formula; space group; case; functional; remark; result
SrZn2Sb2; P-3m1, trigonal; n-type carriers; HSE06 + SOC; -; "Seebeck coefficient at 600 K (doping 1e+18 per cm³) -123 μV/K; Seebeck coefficient at 600 K (doping 1e+19 per cm³) -203 μV/K; Seebeck coefficient at 600 K (doping 1e+20 per cm³) -86 μV/K"
LaTiTaO6; C2, monoclinic; n-type carriers; r²SCAN + SOC; The electrons are so heavy that they may hop rather than move in bands, which the calculation assumes; "Seebeck coefficient at 600 K (doping 1e+18 per cm³) -814 μV/K; Seebeck coefficient at 600 K (doping 1e+19 per cm³) -615 μV/K; Seebeck coefficient at 600 K (doping 1e+20 per cm³) -417 μV/K; Seebeck coefficient at 600 K (doping 1e+21 per cm³) -221 μV/K"
MgSe (magnesium selenide); R3m, rhombohedral; n-type carriers; HSE06 + SOC; -; "Seebeck coefficient at 600 K (doping 1e+18 per cm³) -382 μV/K; Seebeck coefficient at 600 K (doping 1e+19 per cm³) -194 μV/K; Seebeck coefficient at 600 K (doping 1e+20 per cm³) -61 μV/K"
Sr2Ti3O8; C2/m, monoclinic; free holes; r²SCAN + SOC; -; "Seebeck coefficient at 600 K (doping 1e+18 per cm³) 783 μV/K; Seebeck coefficient at 600 K (doping 1e+19 per cm³) 585 μV/K; Seebeck coefficient at 600 K (doping 1e+20 per cm³) 387 μV/K; Seebeck coefficient at 600 K (doping 1e+21 per cm³) 198 μV/K"
Bi2Sn3Se6; R-3m; holes; HSE06 + SOC; -; "Seebeck coefficient at 600 K (doping 1e+18 per cm³) 125 μV/K; Seebeck coefficient at 600 K (doping 1e+19 per cm³) 165 μV/K; Seebeck coefficient at 600 K (doping 1e+20 per cm³) 207 μV/K; Seebeck coefficient at 600 K (doping 1e+21 per cm³) 64 μV/K"
AgBiSCl2; Cmcm, orthorhombic; free holes; HSE06 + SOC; -; "Seebeck coefficient at 600 K (doping 1e+18 per cm³) 682 μV/K; Seebeck coefficient at 600 K (doping 1e+19 per cm³) 485 μV/K; Seebeck coefficient at 600 K (doping 1e+20 per cm³) 296 μV/K; Seebeck coefficient at 600 K (doping 1e+21 per cm³) 138 μV/K"
Ge2SiO6; C2/c; electrons; r²SCAN + SOC; -; "Seebeck coefficient at 600 K (doping 1e+18 per cm³) -495 μV/K; Seebeck coefficient at 600 K (doping 1e+19 per cm³) -299 μV/K; Seebeck coefficient at 600 K (doping 1e+20 per cm³) -125 μV/K"
Zn2SiTe4; I-42m; holes; r²SCAN + SOC; -; "Seebeck coefficient at 600 K (doping 1e+18 per cm³) 626 μV/K; Seebeck coefficient at 600 K (doping 1e+19 per cm³) 428 μV/K; Seebeck coefficient at 600 K (doping 1e+20 per cm³) 238 μV/K; Seebeck coefficient at 600 K (doping 1e+21 per cm³) 92 μV/K"
ordered CdGe0.5Si0.5As2; I-4, tetragonal; free holes; HSE06 + SOC; -; "Seebeck coefficient at 600 K (doping 1e+18 per cm³) 519 μV/K; Seebeck coefficient at 600 K (doping 1e+19 per cm³) 330 μV/K; Seebeck coefficient at 600 K (doping 1e+20 per cm³) 180 μV/K; Seebeck coefficient at 600 K (doping 1e+21 per cm³) 79 μV/K"
Ca3TeS2; P-3m1, trigonal; n-type carriers; r²SCAN + SOC; -; "Seebeck coefficient at 600 K (doping 1e+18 per cm³) -589 μV/K; Seebeck coefficient at 600 K (doping 1e+19 per cm³) -392 μV/K; Seebeck coefficient at 600 K (doping 1e+20 per cm³) -202 μV/K; Seebeck coefficient at 600 K (doping 1e+21 per cm³) -62 μV/K"
Ag2HgSnSeS3; Cm, monoclinic; n-type carriers; r²SCAN + SOC; The undoped crystal's own electrons and holes change the coefficient by 10 μV/K or more up to 10¹⁸ per cm³ at 600 K and up to 10¹⁹ at 900 K, and the second set's often at heavier doping and lower temperature too. Those values hang on the gap, and on giving electrons and holes the same relaxation time. r2SCAN usually makes a gap too narrow. HSE06 gives these bands a gap of 0.83 eV; "Seebeck coefficient at 600 K (doping 1e+18 per cm³) -156 μV/K; Seebeck coefficient at 600 K (doping 1e+19 per cm³) -118 μV/K; Seebeck coefficient at 600 K (doping 1e+20 per cm³) -48 μV/K"
AlAsO4; P3121; holes; r²SCAN + SOC; The holes are so heavy that they may hop rather than move in bands, which the calculation assumes; "Seebeck coefficient at 600 K (doping 1e+18 per cm³) 859 μV/K; Seebeck coefficient at 600 K (doping 1e+19 per cm³) 661 μV/K; Seebeck coefficient at 600 K (doping 1e+20 per cm³) 462 μV/K; Seebeck coefficient at 600 K (doping 1e+21 per cm³) 265 μV/K"
ordered SrZr0.25Ti0.75O3; Pmmm, orthorhombic; n-type carriers; r²SCAN + SOC; -; "Seebeck coefficient at 600 K (doping 1e+18 per cm³) -704 μV/K; Seebeck coefficient at 600 K (doping 1e+19 per cm³) -506 μV/K; Seebeck coefficient at 600 K (doping 1e+20 per cm³) -311 μV/K; Seebeck coefficient at 600 K (doping 1e+21 per cm³) -133 μV/K"
ScAlCO; P63mc, hexagonal; free holes; HSE06 + SOC; -; "Seebeck coefficient at 600 K (doping 1e+18 per cm³) 664 μV/K; Seebeck coefficient at 600 K (doping 1e+19 per cm³) 466 μV/K; Seebeck coefficient at 600 K (doping 1e+20 per cm³) 272 μV/K; Seebeck coefficient at 600 K (doping 1e+21 per cm³) 108 μV/K"
Ba4BiSbO; I4mm, tetragonal; free holes; HSE06 + SOC; -; "Seebeck coefficient at 600 K (doping 1e+18 per cm³) 453 μV/K; Seebeck coefficient at 600 K (doping 1e+19 per cm³) 261 μV/K; Seebeck coefficient at 600 K (doping 1e+20 per cm³) 100 μV/K; Seebeck coefficient at 600 K (doping 1e+21 per cm³) 44 μV/K"
GaAlSb2; I-42d; electrons; r²SCAN + SOC; The undoped crystal's own electrons and holes change the coefficient by 10 μV/K or more up to 10¹⁸ per cm³ at 900 K, and the second set's often at heavier doping and lower temperature too. Those values hang on the gap, and on giving electrons and holes the same relaxation time. r2SCAN usually makes a gap too narrow. HSE06 gives these bands a gap of 1.23 eV; "Seebeck coefficient at 600 K (doping 1e+18 per cm³) -585 μV/K; Seebeck coefficient at 600 K (doping 1e+19 per cm³) -389 μV/K; Seebeck coefficient at 600 K (doping 1e+20 per cm³) -212 μV/K; Seebeck coefficient at 600 K (doping 1e+21 per cm³) -87 μV/K"
ZnInGaO4; Cmcm; electrons; r²SCAN + SOC; -; "Seebeck coefficient at 600 K (doping 1e+18 per cm³) -390 μV/K; Seebeck coefficient at 600 K (doping 1e+19 per cm³) -201 μV/K; Seebeck coefficient at 600 K (doping 1e+20 per cm³) -65 μV/K"
CaNbO2N; Pmc21; holes; HSE06 + SOC; -; "Seebeck coefficient at 600 K (doping 1e+18 per cm³) 696 μV/K; Seebeck coefficient at 600 K (doping 1e+19 per cm³) 498 μV/K; Seebeck coefficient at 600 K (doping 1e+20 per cm³) 302 μV/K; Seebeck coefficient at 600 K (doping 1e+21 per cm³) 125 μV/K"
PbZrO3 (lead zirconium oxide); P21/c, monoclinic; n-type carriers; HSE06 + SOC; -; "Seebeck coefficient at 600 K (doping 1e+18 per cm³) -704 μV/K; Seebeck coefficient at 600 K (doping 1e+19 per cm³) -505 μV/K; Seebeck coefficient at 600 K (doping 1e+20 per cm³) -309 μV/K; Seebeck coefficient at 600 K (doping 1e+21 per cm³) -125 μV/K"
AgScHfS4; Imma; electrons; r²SCAN + SOC; The undoped crystal's own electrons and holes change the coefficient by 10 μV/K or more up to 10¹⁸ per cm³ at 900 K, and the second set's often at heavier doping and lower temperature too. Those values hang on the gap, and on giving electrons and holes the same relaxation time. r2SCAN usually makes a gap too narrow. HSE06 gives these bands a gap of 1.55 eV; "Seebeck coefficient at 600 K (doping 1e+18 per cm³) -533 μV/K; Seebeck coefficient at 600 K (doping 1e+19 per cm³) -341 μV/K; Seebeck coefficient at 600 K (doping 1e+20 per cm³) -185 μV/K; Seebeck coefficient at 600 K (doping 1e+21 per cm³) -85 μV/K"
Cu2CdGeTe4; I-42m, tetragonal; free holes; r²SCAN + SOC; The undoped crystal's own electrons and holes change the coefficient by 10 μV/K or more up to 10¹⁹ per cm³ at 300 K, up to 10²⁰ at 600 K and up to 10²⁰ at 900 K, and the second set's often at heavier doping and lower temperature too. Those values, of which some even have their sign reversed, hang on the gap, and on giving electrons and holes the same relaxation time. r2SCAN usually makes a gap too narrow. HSE06 gives these bands a gap of 0.48 eV; "Seebeck coefficient at 600 K (doping 1e+18 per cm³) -37 μV/K; Seebeck coefficient at 600 K (doping 1e+19 per cm³) 4 μV/K; Seebeck coefficient at 600 K (doping 1e+20 per cm³) 136 μV/K; Seebeck coefficient at 600 K (doping 1e+21 per cm³) 65 μV/K"
Ba3Bi2O8; R-3m; electrons; r²SCAN + SOC; -; "Seebeck coefficient at 600 K (doping 1e+18 per cm³) -465 μV/K; Seebeck coefficient at 600 K (doping 1e+19 per cm³) -271 μV/K; Seebeck coefficient at 600 K (doping 1e+20 per cm³) -108 μV/K"
ScAlSe3; Ama2, orthorhombic; free holes; HSE06 + SOC; -; "Seebeck coefficient at 600 K (doping 1e+18 per cm³) 552 μV/K; Seebeck coefficient at 600 K (doping 1e+19 per cm³) 355 μV/K; Seebeck coefficient at 600 K (doping 1e+20 per cm³) 168 μV/K; Seebeck coefficient at 600 K (doping 1e+21 per cm³) 54 μV/K"
CaZn3(CO3)4; R32, rhombohedral; free holes; r²SCAN + SOC; -; "Seebeck coefficient at 600 K (doping 1e+18 per cm³) 762 μV/K; Seebeck coefficient at 600 K (doping 1e+19 per cm³) 564 μV/K; Seebeck coefficient at 600 K (doping 1e+20 per cm³) 367 μV/K; Seebeck coefficient at 600 K (doping 1e+21 per cm³) 179 μV/K"
Ba2Si3O8 (dibarium trisilicate); P21/c, monoclinic; n-type carriers; r²SCAN + SOC; -; "Seebeck coefficient at 600 K (doping 1e+18 per cm³) -489 μV/K; Seebeck coefficient at 600 K (doping 1e+19 per cm³) -294 μV/K; Seebeck coefficient at 600 K (doping 1e+20 per cm³) -119 μV/K"
Cd4BeSe5; I-4; electrons; HSE06 + SOC; -; "Seebeck coefficient at 600 K (doping 1e+18 per cm³) -332 μV/K; Seebeck coefficient at 600 K (doping 1e+19 per cm³) -153 μV/K; Seebeck coefficient at 600 K (doping 1e+20 per cm³) -46 μV/K"
InAl2Sb3; Cc, monoclinic; free holes; HSE06 + SOC; -; "Seebeck coefficient at 600 K (doping 1e+18 per cm³) 521 μV/K; Seebeck coefficient at 600 K (doping 1e+19 per cm³) 324 μV/K; Seebeck coefficient at 600 K (doping 1e+20 per cm³) 144 μV/K; Seebeck coefficient at 600 K (doping 1e+21 per cm³) 53 μV/K"
Ba2MgSeO6; Fm-3m, cubic; n-type carriers; r²SCAN + SOC; -; "Seebeck coefficient at 600 K (doping 1e+18 per cm³) -447 μV/K; Seebeck coefficient at 600 K (doping 1e+19 per cm³) -254 μV/K; Seebeck coefficient at 600 K (doping 1e+20 per cm³) -95 μV/K"
4H-aluminium nitride; -; n-type carriers; r²SCAN + SOC; -; "Seebeck coefficient at 600 K (doping 1e+18 per cm³) -577 μV/K; Seebeck coefficient at 600 K (doping 1e+19 per cm³) -380 μV/K; Seebeck coefficient at 600 K (doping 1e+20 per cm³) -193 μV/K; Seebeck coefficient at 600 K (doping 1e+21 per cm³) -67 μV/K"
AgCu2NbSe4; P-42m, tetragonal; free holes; r²SCAN + SOC; -; "Seebeck coefficient at 600 K (doping 1e+18 per cm³) 637 μV/K; Seebeck coefficient at 600 K (doping 1e+19 per cm³) 439 μV/K; Seebeck coefficient at 600 K (doping 1e+20 per cm³) 250 μV/K; Seebeck coefficient at 600 K (doping 1e+21 per cm³) 102 μV/K"
CaSeF6; R-3, rhombohedral; free holes; HSE06 + SOC; -; "Seebeck coefficient at 600 K (doping 1e+18 per cm³) 796 μV/K; Seebeck coefficient at 600 K (doping 1e+19 per cm³) 598 μV/K; Seebeck coefficient at 600 K (doping 1e+20 per cm³) 400 μV/K; Seebeck coefficient at 600 K (doping 1e+21 per cm³) 205 μV/K"
AgIn5S8; F-43m, cubic; n-type carriers; r²SCAN + SOC; The undoped crystal's own electrons and holes change the coefficient by 10 μV/K or more up to 10¹⁸ per cm³ at 600 K and up to 10¹⁹ at 900 K, and the second set's often at heavier doping and lower temperature too. Those values hang on the gap, and on giving electrons and holes the same relaxation time. r2SCAN usually makes a gap too narrow. HSE06 gives these bands a gap of 0.95 eV; "Seebeck coefficient at 600 K (doping 1e+18 per cm³) -253 μV/K; Seebeck coefficient at 600 K (doping 1e+19 per cm³) -146 μV/K; Seebeck coefficient at 600 K (doping 1e+20 per cm³) -46 μV/K"